Calculated properties

* In₃RbS₅ (#10): r2SCAN+rVV10 mean Bader basin volume V_Bader of Rb 27.9 Å³, mean Bader basin volume V_Bader of In 16.0 Å³, mean Bader basin volume V_Bader of S 29.0 Å³